Simulation summary

At the HSE level, the vacancy–Be complex (Va_N–Be_Ga) in GaN (charge +1, spin 1/2, about C3v symmetry, nucleus: N with 1 Be at 1.71 Å and 3 Ga at 1.94 to 1.97 Å, 3.3 Å from the atom with the most spin, mean of 3 alike) (remark: this charge is never the stable one) shows a p-orbital spin population in the atom's PAW sphere of 0.004 electrons.
At the r²SCAN+rVV10 level, monolayer boron phosphide on a polar monolayer of α-In2Se3-type Ga2Se3 (2×2 on √3×√3 cells, rotated by 30°, the polar layer strained to fit, the polar layer's dipole away from boron phosphide, which lies on its sixfold side) (remark: not checked against measurements) shows an interlayer BE of 14.62 meV Å⁻², a vertical separation between the closest atomic planes of neighboring layers of 3.680 Å, an out-of-plane electrostatic potential difference Δφ, vacuum above minus below of -1.146 V and an electron transfer from the polar layer to boron phosphide of -7.36 ×10¹² cm⁻².
According to B3LYP-D4/C-PCM, the aqueous cleavage of the Ti-O bond of Ti(OSiH3)2(OH)-OSiH3 (a cluster model of a silicate of Ti) by F⁻ (3 further explicit waters, etchant at 1 mol/L, a path on which the metal first binds the new group) (remark: this method missed its lab check; the metal has fewer neighbors than in many solids, so may react far more easily than its film; the metal may hold too few waters; ωB97M-V's barriers on metals are below measured ones; forms with a further bridge, which can be much lower, were left out) has a free energy rise between the two structures that determine the ωB97M-V barrier (25 °C) of 18.2 kJ/mol.
At the r²SCAN level, W on Hf's site next to a vacancy of Hf in monoclinic HfO2 (P21/c) (net spin 1 μB at charge -1 and 0 μB at charge -2) (remark: one charge is never the lowest (negative U)) shows a ΔQ (-1/-2) of 3.18 amu^½ Å and a peak atomic displacement for the -1/-2 charge-state pair of 0.23 Å.
At the HSE06 on r²SCAN+rVV10 geometries level, HfO2:Sr (Pca2₁, 3.12% cation-site substitution, 1.56% of O sites vacant for charge balance) (uniform switching through the tetragonal structure, (001) film, ε_biax = +2%, one quasirandom Hf31SrO63 cell) (remark: not checked against measurements; the tetragonal structure is no minimum here, so the path may pass by others) shows a ΔEsw (switching barrier) of 53.6 meV per formula unit.
According to harmonic transition-state theory on optB88-vdW//rev-vdW-DF2, the reaction HfHCpCl2* → HfCpCl2* + H* on Hf/N-terminated HfN(100) (remark: the same calculation in rev-vdW-DF2 missed its lab check on barriers) has a 200 °C forward rate constant, log10(k/s⁻¹) of 3.2, a 300 °C forward rate constant, log10(k/s⁻¹) of 5.0, a 400 °C forward rate constant, log10(k/s⁻¹) of 6.3 and a log10 of the site-normalized backward rate constant in s⁻¹ at unit coverages, 300 °C of 10.0.
According to HSE, the Ge–Be complex (Ge_Si–Be_Si) in 4H-SiC (4H polytype, charge -1, spin 1/2, on the hexagonal site of Si and the hexagonal site of Si, about C1 symmetry, nucleus: C with 4 Si at 1.88 to 1.90 Å, 2.97 Å from the atom with the most spin, mean of 2 alike) has a ¹³C hyperfine tensor eigenvalue with the smallest absolute value of 6.17 MHz, a ¹³C hyperfine tensor eigenvalue with the second-largest absolute value of 6.46 MHz, a principal ¹³C hyperfine coupling constant of largest magnitude of 18.6 MHz and a core spin-polarisation contribution to the ¹³C Fermi contact term of -4.29 MHz.
According to HSE06 on r²SCAN geometries, a Zn atom (bonded to 4 O; 2.95 Å from the defect) at an O vacancy (charge +2; the missing O was bonded to 1 Ga and 2 Zn; nearest metals Zn at 2.1 Å, Zn at 2.1 Å, Ga at 2.5 Å, Zn at 2.9 Å and Zn at 3.3 Å) in amorphous Ga-Zn mixed oxide with a molar Ga-to-Zn ratio of 1:2 (remark: such values missed their lab check; a learned potential made the glass; includes a lasting rearrangement of the glass) has a ⁶⁷Zn NMR quadrupolar coupling parameter C_Q of 20.9 MHz.
According to r²SCAN, a Br interstitial defect (Br_i) in TiSi (Pnma) (kick-out configuration with Br on the Si site, in equilibrium with 1 bar Br2, provided no compound precipitates) (remark: not checked against measurements; the lowest interstitial has a host atom off its site, which may take a high barrier to reach; in the undisturbed crystal it would dissolve less, bind to vacancies more strongly and perhaps move faster; the small cell strains the interstitial, raising its energy) has a log₁₀ ceq (dissolved Br atoms per host atom, T = 100 °C) of -93.8, a log₁₀ ceq (dissolved Br atoms per host atom, T = 400 °C) of -54.1 and a log₁₀ ceq (dissolved Br atoms per host atom, T = 800 °C) of -35.6.
According to HSE06 on r²SCAN geometries, an O atom (bonded to 2 In, 1 Ga and 1 Zn; 3.08 Å from the defect) at an O vacancy holding two H (charge +2; as one H on metal and a hydroxyl; the missing O was bonded to 2 Ga and 1 Zn; nearest metals Ga at 1.7 Å, Zn at 2.1 Å, Ga at 2.9 Å, Ga at 3.1 Å and Zn at 3.3 Å) in amorphous In-Ga-Zn-O (In:Ga:Zn = 1:2:1) (remark: such values missed their lab check; a learned potential made the glass; includes a lasting rearrangement of the glass) has a ¹⁷O NMR quadrupolar coupling parameter C_Q of -1.85 MHz.
According to transition-state theory on PBEsol, an individual Sn adatom at the Ru(0001) B-step with triangular microfacets (remark: the same calculation in r2SCAN+rVV10 missed its lab check on barriers; the prefactor is assumed, and may be tenfold off) has a kex,down per path (T = 25 °C) of 0.0031 s⁻¹, a kex,down per path (T = 100 °C) of 2.8 s⁻¹, a kex,down per path (T = 250 °C) of 6300 s⁻¹ and a kex,down per path (T = 400 °C) of 460000 s⁻¹.
According to PBEsol on HSE06 geometries, N on O's site next to a vacancy of In in InGaZnO4 (P2/m) (Ga and Zn ordered in rows, charge +1, spin 1/2, on the In site with 6 O at a mean 2.19 Å and the O site with 1 Ga and 3 In at a mean 2.15 Å, about C1 symmetry, nucleus: Ga with 5 O at 1.86 to 2.11 Å, 2.95 Å from the atom with the most spin) has a ⁶⁹Ga quadrupolar coupling constant CQ of 25.6 MHz and an integrated spin magnetization in the atom's Voronoi volume of 0.004 electrons.
According to HSE06-D3(BJ)//r²SCAN+rVV10 with a ωB97M-V cluster correction, the reaction Ga-O-H* + SiH3(NiPr2) → Ga-O-SiH3* + HNiPr2 (next cycle's ligand exchange; following O-H* + GaMe3 → O-GaMe2* + CH4 and then O-GaMe2* + H2O → O-GaMe(OH)* + CH4 and then O-GaMe(OH)* + H2O → O-Ga(OH)2* + CH4; the grafted Ga is bonded to one O and one OH of the surface) on α-cristobalite SiO2(101) with 4.9 single silanols per nm² (1.63 nm² cell) (remark: r2SCAN+rVV10 missed its lab check on barriers; a barrierless path may exist; the reference surface relaxed to a lower form; the starting fragment isn't quite the equation's) has a forward barrier relative to an intermediate of 0.86 eV, a transition-state energy relative to the separated reactants of -0.17 eV, a back-reaction barrier from the surface-bound products of 0.90 eV and an overall activation energy (maximum energy increase from any state to any later state, including desorption) of 0.86 eV.
At the HISS level, a vacant P site (Va_P) in GaP (N↑ − N↓ equivalent to 1 μB at q = +2 and 0 μB at q = +1) (remark: one charge is never the lowest (negative U); such values missed their lab check) shows an emission FWHM at 0 K for electron capture in charge state +2 of 0.16 eV.
At the one-shot HSE06 on r²SCAN+rVV10 orbitals and geometries level, a freestanding (011)-oriented Hf0.5Zr0.5O2 thin film 8 cation layers thick, cut from the ferroelectric orthorhombic Pca2_1 phase (polar axis [001], Hf planes alternating with Zr planes, NH-for-O substitution at a coverage of 1 per 37 Å² on each surface) (remark: not checked against measurements; includes the effect of the field from its faces' net charge; it may have no barrier to the lower form; only metastable) shows an excess energy normalised to surface area, averaged over both sides, taking the crystal and free NH3 and H2O at 0 K as zero of 2.072 J m⁻² and an excess energy over the bulk monoclinic (P21/c) polymorph and free NH3 and H2O molecules at 0 K of 671.9 meV per cation.
At the rev-vdW-DF2 level, the sublimation 1/2 Li2(hmds)2(C4H10O)2(s) → LiC10H28NOSi2(g) (C4H10O has SMILES CCOCC) (molecular crystal, space group P-4n2, 2 formula units per primitive cell) (remark: this method missed its lab check on differences between like compounds; this functional's sublimation energies depend on the pseudopotentials) shows a latent heat of sublimation at 298 K of 152.6 kJ/mol.